Cr2MoO9 [Cmmm] (on the lattice of W2MoO9) was studied in LDA, where its net magnetic moment μ equals 0.00 μB/atom.
Within PBE+D3, the Ca-Hg-Bi compound CaHgBi [#216] is found to have a ΔH_f of -0.41 eV atom⁻¹.
Within PBE, Na3AsSe4 [P-421c] is found to have an electron effective mass of 0.49 m_0.
the Rh-Pt compound RhPt [#166] (+1.2% shear strain between [1-100] and [11-20]) was studied in LDA, where its density of electronic states g(E) within roughly 0.2 eV on either side of the Fermi level equals 1.676 states/eV per atom and its mean magnitude of the group velocity on the Fermi surface equals 4.365 10⁵ m/s.